Within DFT-PBEsol, the (010) face of Ga₂O₃ (space group Pbcn) (5.0 Å thick layer) is found to have an ionisation energy of 6.6 eV.

The (100) face of TaIrO₄ (space group C2/m) (17.8 Å thick layer) was studied in DFT-PBEsol, where its ionisation energy equals 6.2 eV.

Within PBEsol+D3(BJ), the (100) surface of AgIBr2 (space group C2/m) (11.0 Å film) is found to have an ionisation energy of 5.6 eV.

Within DFT-r2SCAN, the (110) face of Ag₂CdSiSe₂Te₂ (space group Fmm2) (9.1 Å thick layer) is found to have an ionisation energy of 5.4 eV.

Within DFT-r2SCAN, the (010) surface of Ca2LaTaO6 (space group C2/m) (5.9 Å film) is found to have an ionisation energy of 5.3 eV.

The (100) face of Na₄InBr₅ (space group I4/m) (9.6 Å thick layer) was studied in DFT-r2SCAN, where its ionisation energy equals 5.1 eV.

Within DFT (LDA), the (110) face of Cs₂RbScF₆ (space group Fm3̄m) (13.2 Å thick layer) is found to have an ionisation energy of 7.1 eV.

Within DFT-PBEsol, the (010) face of Cs₂NaVO₄ (space group P2₁/m) (15.3 Å thick layer) is found to have an ionisation energy of 5.3 eV.

The (001) surface of MgTiO3 (space group P-1) (10.1 Å film) was studied in mTASK, where its ionisation energy equals 7.1 eV.

The (112̄0) face of BaRhO₆I (space group P312) (10.5 Å thick layer) was studied in DFT-PBEsol, where its ionisation energy equals 5.3 eV.

A sheet of Sb2AsS2 (space group C2/m) (2 layers) was studied in DFT (LDA), where its ionisation energy equals 4.5 eV.

Within HSE03, the (100) surface of K3InBr4 (space group I4/mmm) (9.8 Å film) is found to have an ionisation energy of 5.1 eV.

The (100) surface of Cs2PtH4 (space group P42/mnm) (6.1 Å film) was studied in DFT-HSE06, where its ionisation energy equals 4.8 eV.

Within HSEsol+SOC, the (112̄0) face of BaPt₃ (space group R3̄m) (4.5 Å thick layer) is found to have an ionisation energy of 4.7 eV.

The (001) face of SrHN (space group Cmcm) (16.3 Å thick layer) was studied in DFT-r2SCAN, where its ionisation energy equals 2.7 eV.

Within SCAN, the (112̄0) face of Mg₂SeTe (space group R3̄m) (8.0 Å thick layer) is found to have an ionisation energy of 5.2 eV.

Within DFT-PBEsol, the (112̄0) face of Li₂TiN₂ (space group P3̄m1) (7.6 Å thick layer) is found to have an ionisation energy of 3.7 eV.

The (010) face of InAlS₂ (space group Ima2) (4.5 Å thick layer) was studied in DFT-r2SCAN, where its ionisation energy equals 5.6 eV.

The (100) face of CsRb₄F₅ (space group C2/m) (17.4 Å thick layer) was studied in DFT-HSE06, where its ionisation energy equals 6.5 eV.

A 2D form of GeBi₂Se₄ (space group R3̄m) (1 monolayer) was studied in rVV10, where its ionisation energy equals 5.9 eV.

Within N12-SX, a 2D form of Mo₂S₃Se (space group Pmc2₁) (4 layers thick) (remark: doubtful) is found to have an ionisation energy of 6.1 eV.

Within r2SCAN+SOC, the (100) face of BaS₃ (space group Aea2) (10.3 Å thick layer) is found to have an ionisation energy of 4.5 eV.

Within rVV10, a sheet of VOF3 (space group P21/c) (1 layer) is found to have an ionisation energy of 9.9 eV.

The (010) face of Zn₅SSe₂Te₂ (space group Cm) (6.1 Å thick layer) was studied in DFT-HSE06, where its ionisation energy equals 6.1 eV.